Computed values

Q: What does optB88-vdW give for ordered BiSe0.5S0.5 (space group R3m, rhombohedral)?
A: The calculated band gap E_g is 0.00 eV.

Task: estimate the PBEsol+DMFT result for Fe5Co (space group P-62m, hexagonal).
Answer: calculated band gap E_g 0.00 eV

Task: estimate the GGA-PBEsol result for ordered Sn0.1Ge0.9 (space group I-4m2, tetragonal).
Answer: enthalpy of formation 0.02 eV/atom

Q: What does GGA-PBEsol give for Zr6CO5 (space group P4/mmm, tetragonal)?
A: The bulk elastic modulus is 189 GPa.

Task: estimate the HISS+SOC result for PbCd2Te3 (space group Cc, monoclinic).
Answer: mean atomic volume 37.9 Å^3/atom

Task: estimate the GGA-PBEsol result for MgNiO2 (space group Pmmm) (-3% uniaxial strain along [001]).
Answer: mean atomic volume 8.8 Å^3/atom

Task: estimate the HSE result for L12 TiAl3.
Answer: mean atomic volume 15.5 Å^3/atom

Q: What does WC give for ordered Mg0.625Hg0.375S (space group P3m1, trigonal)?
A: The harmonic average of the effective mass of holes over crystal directions is 0.406 m0.

Task: estimate the HSE result for ordered In0.8Al0.2As (space group I-4m2, tetragonal).
Answer: calculated direct gap E_g,dir 0.805 eV

Q: What does HSE give for Ru2AgCu5 (space group P4/mmm, tetragonal)?
A: The calculated band gap E_g is 0.00 eV.

Task: estimate the PET-OMAD-S (machine-learned potential) result for TaRuAs (space group F-43m, cubic).
Answer: enthalpy of formation -0.39 eV/atom

Task: estimate the TASK result for Sn2PtS4Se2 (space group P3m1).
Answer: electron band mass 0.47 m0

Task: estimate the MACE-MPA-0 (machine-learned potential) result for PtNi3O6 (space group R3, rhombohedral) ((0001) biaxial strain, ε = +2%) (remark: without LO-TO splitting).
Answer: top zone-centre optical mode 546 cm-1

Q: What does AM05+SOC give for Mo2ZrS3Te3 (space group P3m1, trigonal)?
A: The density of electronic states g(E) within roughly 0.2 eV on either side of the Fermi level is 0.454 states/eV per atom.

Q: What does vdW-DF-C09 give for InSe (space group Cm, monoclinic)?
A: The mean atomic volume is 29.4 Å^3/atom.

Q: What does LDA give for La2NiInC (space group P4/mmm, tetragonal) (remark: doubtful: it includes the strain energy of another functional's geometry)?
A: The enthalpy of formation is -0.22 eV/atom.

Q: What does r²SCAN give for MgCuIn (space group F-43m, cubic)?
A: The mean atomic volume is 20.0 Å^3/atom.

Task: estimate the HSE result for RbIrSe2 (space group R-3m, rhombohedral).
Answer: calculated direct gap E_g,dir 2.139 eV and harmonic average of the effective mass of holes over crystal directions 0.814 m0

Task: estimate the r²SCAN result for spinel CdGa2O4 (space group Fd-3m).
Answer: min. optical phonon freq. at Γ (imag. as negative) 132.9 cm-1, κ_l,avg (300 K) 11.44 W m-1 K-1 and direction-averaged lattice contribution to the thermal conductivity at 300 K with every element isotopically pure 11.55 W m-1 K-1

Task: estimate the WC result for ScTiMn4 (space group F-43m, cubic) ((111) biaxial strain, ε = -1%).
Answer: density of electronic states g(E) within roughly 0.2 eV on either side of the Fermi level 1.216 states/eV per atom, degree of spin polarisation around E_F 32.52 % and largest local spin magnetic moment μ_spin 0.727 μB

Task: estimate the BEEF-vdW result for BaPdNiSi (space group R3m).
Answer: calculated band gap E_g 0.00 eV

Q: What does MACE-MPA-0 (machine-learned potential) give for ordered In0.2Sc0.2Al0.6N (space group R3m, rhombohedral) (-2.4% [0001] uniaxial strain)?
A: The mean atomic volume is 12.3 Å^3/atom.

Q: What does BEEF-vdW give for SrCdSi (space group P63/mmc)?
A: The min. optical phonon freq. at Γ (imag. as negative) is 43.19 cm-1.

Task: estimate the HSE result for Hf2Zr2CN3 (space group P3m1, trigonal).
Answer: mean atomic volume 12.0 Å^3/atom